{"formula": "lanthanum diarsenide(110) surface", "sg": "No. 14", "xc": "PBEsol", "γ_surf [J/m^2]": 0.79}
{"formula": "Sr7Nb2O12 (strontium niobium oxide)", "sg": "No. 13", "case": "(10-1) surface plane", "xc": "r2SCAN", "γ_surf [J/m^2]": 1.04}
{"formula": "RaBa3O4 (radium barium oxide)", "sg": "No. 221", "case": "(100) surface plane", "xc": "r2SCAN", "γ_surf [J/m^2]": 0.37}
{"formula": "Pt3SbP5(20-21) surface", "sg": "No. 143", "xc": "r2SCAN", "remark": "may be polar", "γ_surf [J/m^2]": 1.56}
{"formula": "Sr3PbGa2Ta2O12(10-11) surface", "sg": "No. 148", "xc": "r2SCAN", "γ_surf [J/m^2]": 1.20}
{"formula": "Ba3Cu2ScInO5Te2", "sg": "Cmmm", "case": "(010) surface", "xc": "r2SCAN", "remark": "may be polar", "γ_surf [J/m^2]": 1.13}
{"formula": "Ru4SnGe2Si(02-1) surface", "sg": "No. 1", "xc": "r2SCAN", "γ_surf [J/m^2]": 1.71}
{"formula": "BaZn3S4 (barium zinc sulfide)", "sg": "No. 152", "case": "(01-11) surface plane", "xc": "r2SCAN+rVV10", "γ_surf [J/m^2]": 0.75}
{"formula": "SrZrVGeO(001) surface", "sg": "No. 129", "xc": "r2SCAN", "γ_surf [J/m^2]": 0.51}
{"formula": "TiAl2", "sg": "Cmmm", "case": "(311) surface", "xc": "r2SCAN", "γ_surf [J/m^2]": 1.62}
{"formula": "orthorhombic LaGaO3", "sg": "Pnma", "case": "(100) surface", "xc": "r2SCAN", "γ_surf [J/m^2]": 1.35}
{"formula": "Zn6PtO8 (zinc platinum oxide)", "sg": "No. 225", "case": "(100) surface plane", "xc": "r2SCAN", "γ_surf [J/m^2]": 0.97}
{"formula": "La3SnC (lanthanum tin carbide)", "sg": "No. 62", "case": "(001) surface plane", "xc": "r2SCAN", "γ_surf [J/m^2]": 0.82}
{"formula": "B2 nickel beryllide(210) surface", "case": "spin-paired calculation", "xc": "r2SCAN", "γ_surf [J/m^2]": 2.75}
{"formula": "ZnAlMoO4 (zinc aluminum molybdenum oxide)", "sg": "No. 160", "case": "(10-11) surface plane", "xc": "r2SCAN", "remark": "may be polar", "γ_surf [J/m^2]": 1.75}
{"formula": "nickel(II) sulfide(102) surface", "sg": "No. 84", "case": "spin-paired calculation", "xc": "r2SCAN", "γ_surf [J/m^2]": 0.91}
{"formula": "Ta3MoNi2 intermetallic", "sg": "No. 42", "case": "(012) surface plane, spin-paired calculation", "xc": "r2SCAN", "γ_surf [J/m^2]": 2.97}
{"formula": "La8PdTa7O31F(100) surface", "sg": "No. 1", "xc": "r2SCAN", "γ_surf [J/m^2]": 1.11}
{"formula": "MgTaRuIr intermetallic", "sg": "No. 216", "case": "(111) surface plane", "xc": "r2SCAN", "γ_surf [J/m^2]": 2.89}
{"formula": "Hf6MnOs5 intermetallic", "sg": "No. 71", "case": "(001) surface plane, spin-paired calculation", "xc": "r2SCAN", "γ_surf [J/m^2]": 2.92}
{"formula": "CrAs", "sg": "P63/mmc", "case": "(11-24) surface", "xc": "r2SCAN", "γ_surf [J/m^2]": 1.30}
{"formula": "Ag3Ta4O12 (silver tantalum oxide)", "sg": "No. 204", "case": "(110) surface plane", "xc": "r2SCAN", "γ_surf [J/m^2]": 1.15}
{"formula": "BaSc4Ir3Zn", "sg": "P4/nmm", "case": "(001) surface", "xc": "PBEsol", "γ_surf [J/m^2]": 0.21}
{"formula": "OsSiAsP", "sg": "Pnma", "case": "(201) surface", "xc": "r2SCAN", "γ_surf [J/m^2]": 1.63}